Calculations on Sc2SbP (space group P63/mmc) with r2SCAN yield a formation energy per atom of -1.38 eV/atom.
Calculations on BiSc4Se3 (space group Pmmm) with r2SCAN+rVV10 yield a formation energy per atom of -1.54 eV/atom.
Calculations on Au3(BN4O12)(NO2)4(NO3)12 (space group P-1) with HSE06+D3 yield a formation energy per atom of -0.17 eV/atom.
Calculations on BaAg2SnS4 (space group I222) with r2SCAN yield a formation energy per atom of -0.93 eV/atom.